1. gaseous RuF2(OH)⁺, triplet, cation of: difluoro(hydroxo)ruthenium: ωB97M-V//ωB97X-D3(BJ) (remark: the singlet is spin-contaminated, so the true gap is probably about twice this) singlet–triplet electronic energy gap (E_S − E_T) 0.35 eV